compound & case & functional & remark & ¹⁷O C_Q [MHz] \\
\hline
melt-quenched amorphous InGaZnO$_{4}$ (quench rate 3 K/ps) & O atom (bonded to 1 In and 3 Zn at 1.99 to 2.13 Å), defect-free, quenched sample 7 & HSE06 on r²SCAN geometries & such values missed their lab check; a learned potential made the glass & 2.60 \\